Simulation summary

formula; symmetry; theory; density [g/cm³]; ΔE vs. competing phases [meV atom⁻¹]; density of states at the Fermi level [per eV per atom]
Y3C2; P-3m1, trigonal; optB86b-vdW; 4.71; 10; 0.45
CuBaGe; P6_3/mmc, hexagonal; DFT (PBEsol); 6.05; 76; 0.77